Computed values

compound  symmetry  method  remark  heat of formation [eV/atom]
Ir7Ga  Fm-3m  DFT-LDA  -  -0.1
BaSrCrNbO₆  #216  HSE06 hybrid DFT  not the ground state  -2.9
W5Ir4Ni  P4/mmm  HSE06 hybrid DFT  doubtful: it includes the strain energy of another functional's geometry  -0.2
Sr₂Y₂Au₂Se₃S₃  #6  DFT (PBEsol)  -  -1.5
TiSnTe₄  #36  mBEEF  doubtful: it includes the strain energy of another functional's geometry  -0.4
Au₂Pd₃Sn₂  #12  DFT (PBEsol)  -  -0.4
MnB₃  #12  r2SCAN meta-GGA  -  -0.2
MnNi2S6  C2/m  DFT-LDA  doubtful: it includes the strain energy of another functional's geometry  -0.4
Ba₃SrSeTe₃  #38  DFT (PBEsol)  -  -1.8
Ba₃PbMg₂F₁₂  #38  r2SCAN meta-GGA  -  -3.8
BaMg₃La₂  #123  r²SCAN+D3(BJ)  doubtful: it includes the strain energy of another functional's geometry  -0.1
Rh₃Cu  #187  r²SCAN-L  doubtful: it includes the strain energy of another functional's geometry  0.1
Ir6NiGa5  Immm  DFT (PBEsol)  -  -0.3
TaW2Mo2  R-3m  r²SCAN-L  doubtful: it includes the strain energy of another functional's geometry  -0.1
Fe₄RuCo₄Ni  #6  TM  doubtful: it includes the strain energy of another functional's geometry  0.0
Hf₃Zn₂  #123  PET-MAD-S 1.6 (machine-learned potential)  -  -0.2